## quartz-type boron phosphate (#152)
DFT-r2SCAN results
formation energy: -2.45 eV per atom

## Ag2CdSiTe3S(001) slab (#8)
r2SCAN+rVV10 results
surface energy: 0.37 J/m²

## RbAgPS3 (#2)
DFT-r2SCAN results
bulk modulus: 14 GPa

## Mg2Ag5Cd5 (#12)
DFT-r2SCAN results
volume: 18.8 Å³ per atom

## SrRh5P2 (#71)
r2SCAN, at 300 K with vibrations results
volume at 300 K with vibrations by r2SCAN: 15.96 Å³ per atom

## TiNi6Cu (P4/mmm)
DFT-r2SCAN results
largest atomic moment: 0.40 μB
magnetisation: 0.25 T
size of the spin polarisation at Fermi level: 61 %
lead of parallel spins over the best other order: 21 meV per magnetic atom

## ZnIn2SnO6 (#146)
DFT-r2SCAN results
bulk modulus: 166 GPa

## Ba4Cu3Mn2O4S4(012) slab (#72)
DFT-r2SCAN results
surface energy: 0.65 J/m²

## Tm3Al5O12 (Ia-3d)
DFT-r2SCAN results
formation energy: -3.62 eV per atom

## NiIrO4 (#65)
DFT-r2SCAN results
volume: 10.2 Å³ per atom

## inverse Heusler Fe2CoSi
DFT-r2SCAN results
density: 7.67 g/cm³
energy above competing phases: 13 meV/atom
cohesive energy: 4.99 eV/atom
states at Fermi level: 0.55 per eV per atom

## Ti2Nb3Mo4 (P-3m1), (10-12) surface
r2SCAN+rVV10 results
surface energy: 2.97 J/m²

## Ti4CN3 (#166)
DFT-r2SCAN results
root-mean-square Fermi velocity: 6.29 10⁵ m/s
plasma frequency along a: 6.44 eV
plasma frequency along b: 6.44 eV
plasma frequency along c: 5.52 eV

## LiAg2Al (#225)
DFT-r2SCAN results
formation energy: -0.22 eV per atom

## ordered Hg0.25Cd0.75Se (#215)
r2SCAN+rVV10 results
net magnetic moment: 0.00 μB per atom

## Sc2GeTe4 (R-3m)
vdW-DF3-opt2 results
net magnetic moment: 0.00 μB per atom

## Pb3Ti2O7 (#36)
DFT-r2SCAN results
volume: 13.9 Å³ per atom

## PrAgAl2 (R-3m), (11-26) surface
DFT-r2SCAN results
work function: 3.55 eV

## BaSe2S (#113)
Boltzmann equation in r2SCAN+rVV10 results
share of the lattice thermal conductivity that is tunnelling between modes at 300 K by the Boltzmann equation in r2SCAN: 7.27 %
ratio of the best direction's lattice thermal conductivity to the worst's at 300 K by the Boltzmann equation in r2SCAN: 1.04
lattice thermal conductivity in its worst direction at 300 K by the Boltzmann equation in r2SCAN: 1.33 W/(m K)
mean width of the phonons, as a share of their frequency, at 300 K by the Boltzmann equation in r2SCAN: 3.00 %
mean lattice thermal conductivity at 300 K by the Boltzmann equation in r2SCAN: 1.36 W/(m K)

## TiGe4O10 (#2), gap: own, wavelength: 633, pitch: 285, height: 316
Meep, on r2SCAN results
efficiency of a flat lens's zone at 633 nm: 38.5 %

## CsY(SeO3)2(201) slab (#205)
DFT-r2SCAN results
remark: perhaps lowered by a distortion
surface energy: 0.69 J/m²

## CaZnSi2O6 clinopyroxene
DFT-r2SCAN results
electronic permittivity: 3.06
lowest optical vibration at Γ: 107 cm⁻¹
highest vibration at Γ, with the longitudinal shift: 1124 cm⁻¹

## LaMgGeSi (I41/amd)
r2SCAN, from the optical spectrum results
plasma energy of the free electrons: 3.08 eV

## ferberite (FeWO4) (P2/c)
r2SCAN+U results
calculated band gap: 1.82 eV